RPBE gives Mn at the Σ5 (210)[001] symmetric tilt grain boundary in fcc Rh (one solute atom per 0.81 nm²) (remark: the same calculation in r2SCAN missed its lab check) a segregation energy from a substitutional site in bulk Rh (negative if bound) (most stable site) of 0.00 eV.